Crystal & Case & Theory & Remark & ΔH_r at 298 K [eV] \\
\hline
reaction Ni(Me-amd)2(g) + 7/2 CH3OH(g) → Ni(s) + 7/2 CO(g) + 2 N2(g) + 8 CH4(g) & Me-amd: N,N'-dimethylacetamidinate & CCSD(T) with measured sublimation enthalpies & - & -4.18 \\
reaction [Al(CH3)2Cl]2(g) + 1/3 [CuI]3(g) → Cu(s) + Al(CH3)2I(g) + Al(CH3)Cl2(g) + CH3(g) & - & ωB97M-V with measured sublimation enthalpies & this method missed its lab check & 2.48 \\
reaction Cu(P(CH3)3)Cp(g) + 3 AlH3(N(CH3)3)(g) → CuAl2(s) + AlCp(g) + 3 N(CH3)3(g) + P(CH3)3(g) + 9/2 H2(g) & - & CCSD(T) with measured sublimation enthalpies and rev-vdW-DF2's formation energy of the solid & - & 0.83 \\